compound, space group, system, functional, remark, result
Mo3 Nb1 S8, #8, -, MACE-MPA-0 (machine-learned potential), doubtful: it includes the strain energy of another functional's geometry, formation energy per atom -0.89 eV atom⁻¹
(101)-oriented Mn5 Ta4 W1 surface, #123, film 11.8 angstroms in thickness, r²SCAN, -, average DOS within approximately ±0.2 eV of the Fermi level 0.562 states/eV per atom
(001)-oriented Cu3 Ni1 surface, #59, film 17.2 angstroms in thickness, HSE, doubtful: it includes the strain energy of another functional's geometry, specific surface energy 1.44 J/m2
O6 Ta3 Ti1, #148, "neutral native Ta interstitial, 40-atom supercell, elemental reference states", r²SCAN, -, E_form 3.44 eV
MgLa2FeSe6, R-3, -, GGA-PBEsol, -, average DOS within approximately ±0.4 eV of the Fermi level 0.529 states/eV per atom; electron spin polarization in an energy window around EF -56.85 %; largest local spin magnetic moment μ_spin 1.331 Bohr magnetons
Zr2Ni2Sn, P42/mnm, "(100) surface, 3.5 Å film", PET-OMat-S (machine-learned potential), -, specific surface energy 1.75 J/m2
P1 Pt3 Se4 Y8, #166, -, r2SCAN+SOC, -, average DOS within approximately ±0.4 eV of the Fermi level 0.573 states/eV per atom
(100)-oriented Ge1 La1 P1 Ru2 surface, #107, film 4.1 angstroms in thickness, r2SCAN+SOC, doubtful, average DOS within approximately ±0.2 eV of the Fermi level 0.790 states/eV per atom
F6 Li2 Te1, #162, -, GGA-PBEsol, -, low-frequency dielectric constant 16.7
Al4HfZr2C6, R-3m, "(0001) surface, 16.3 Å film", GGA-PBEsol, doubtful, WF 4.24 eV
(100)-oriented Co1 Ge1 La1 N1 surface, #129, film 5.7 angstroms in thickness, MACE-MPA-0 (machine-learned potential), -, specific surface energy 1.41 J/m2
Cd5 Te7 Zn2, #160, "neutral Cd vacancy defect (site 1 of 5), 42-atom supercell, elemental reference states", PET-OMat-S+D3(BJ) (machine-learned potential), -, E_form 1.92 eV
(100)-oriented Ge1 O1 Se2 Sr1 surface, #19, film 7.0 angstroms in thickness, BEEF-vdW, -, electron affinity χ 3.53 eV
Ba2 Ni1 Pt1, #160, -, MACE-MPA-0 (machine-learned potential), -, incompressibility 17 GPa
As2 Ga4 P1 Sb1, #115, -, revM11, -, calculated widest gap in the density of states around EF 5.229 eV; calculated HOMO-LUMO gap 5.229 eV
Hf2 Rh1 Zn1, #123, -, HSE, -, calculated Eg 0.00 eV